Calculated properties

orthorhombic In2Ga4AlP7 (space group Imm2) by GGA-PBE → hole eff. mass (directional harmonic avg.) 0.245 mₑ
rhombohedral LaScAl2O6 (space group R32), under an applied pressure of 7.5 GPa by LAK → hole eff. mass (directional harmonic avg.) 1.051 mₑ